Simulation summary

cubic BN, interstitial Ta (Ta_i); DFT-r2SCAN (remark: the spin is unsure; a lower state may be missing); unpaired electrons (charge +3) 0.0; unpaired electrons (charge +2) 1; unpaired electrons (charge +1) 0.0; unpaired electrons (charge -1) 0.0; local moment on the Ta atom (charge +2, in its PAW sphere) 0.13 μB
alpha-Si3N4, substitutional Ca impurity at the Si site (Ca_Si), on the 6c site with 4 N neighbours at a mean 1.74 Å; DFT-r2SCAN (remark: the spin is unsure); unpaired electrons (charge -1) 1; unpaired electrons (charge -2) 0.0
cubic SrTiO3 [Pm-3m], substitutional Fe impurity at the Sr site (Fe_Sr); DFT-r2SCAN; unpaired electrons (charge +2) 4; unpaired electrons (charge +1) 5; unpaired electrons (charge 0) 4; unpaired electrons (charge -1) 3; local moment on the Fe atom (charge +2, in its PAW sphere) 3.36 μB; local moment on the Fe atom (charge +1, in its PAW sphere) 4.04 μB
tetragonal MgF2, substitutional Si impurity at the F site (Si_F); DFT-r2SCAN (remark: the spin is unsure); unpaired electrons (charge +3) 0.0; unpaired electrons (charge +2) 1; unpaired electrons (charge +1) 0.0; unpaired electrons (charge 0) 1; unpaired electrons (charge -1) 2; unpaired electrons (charge -2) 1
bixbyite Sc2O3, substitutional Al impurity at the Sc site (Al_Sc), on the 8a site with 6 O neighbours at a mean 2.12 Å; DFT-r2SCAN; unpaired electrons (charge +1) 1; unpaired electrons (charge 0) 0.0
CuAu-ordered Ga0.5Al0.5As [P-4m2], substitutional Ti impurity at the Al site (Ti_Al), an ordered alloy; DFT-r2SCAN (remark: the spin is unsure); unpaired electrons (charge +1) 0.0; unpaired electrons (charge 0) 1; unpaired electrons (charge -1) 2; local moment on the Ti atom (charge 0, in its PAW sphere) 0.85 μB; local moment on the Ti atom (charge -1, in its PAW sphere) 1.41 μB
cubic BP, substitutional O impurity at the P site (O_P); DFT-r2SCAN; unpaired electrons (charge +1) 0.0; unpaired electrons (charge 0) 1; local moment on the O atom (charge 0, in its PAW sphere) 0.04 μB
monoclinic ordered In0.125Al0.875N [Cm], substitutional Mn impurity at the Al site (Mn_Al), an ordered alloy, on the 4b site with 4 N neighbours at a mean 1.90 Å; DFT-r2SCAN; unpaired electrons (charge +2) 2; unpaired electrons (charge +1) 3; unpaired electrons (charge 0) 4; unpaired electrons (charge -1) 5; local moment on the Mn atom (charge +2, in its PAW sphere) 1.97 μB; local moment on the Mn atom (charge +1, in its PAW sphere) 2.85 μB
monoclinic ZrO2 [P21/c], substitutional Ru impurity at the Zr site (Ru_Zr); DFT-r2SCAN (remark: the spin is unsure); unpaired electrons (charge -2) 0.0; unpaired electrons (charge -4) 0.0; local moment on the Ru atom (charge +3, in its PAW sphere) 0.73 μB; local moment on the Ru atom (charge +2, in its PAW sphere) 1.36 μB; local moment on the Ru atom (charge +1, in its PAW sphere) 2.13 μB; local moment on the Ru atom (charge 0, in its PAW sphere) 1.57 μB
GeSi3 [P-4m2], Sr on Ge's site, an ordered alloy; DFT-r2SCAN; unpaired electrons (charge 0) 0.0; unpaired electrons (charge -1) 1; unpaired electrons (charge -2) 0.0; local moment on the Sr atom (charge -1, in its PAW sphere) 0.02 μB
tetragonal BaTiO3 [P4mm], interstitial F; DFT-r2SCAN (remark: the perfect host is probably unstable at 0 K; the spin is unsure; a lower state may be missing); unpaired electrons (charge +1) 0.0; unpaired electrons (charge -1) 0.0
zinc-blende InP [F-43m], Co on In's site; r2SCAN+rVV10; unpaired electrons (charge +2) 0.0; unpaired electrons (charge 0) 2; unpaired electrons (charge -1) 3; local moment on the Co atom (charge 0, in its PAW sphere) 2.01 μB; local moment on the Co atom (charge -1, in its PAW sphere) 2.23 μB